When the etch step (*Si)SiH2(OH) + HCl(g) → *SiH + SiH2Cl(OH)(g) (HCl breaking the last Si-Si back bond) on Si(111), with one H on each top Si atom (1.15 nm² cell) is calculated with r²SCAN+rVV10, the Si–H distance of the newly created bond at the product geometry is 1.49 angstrom.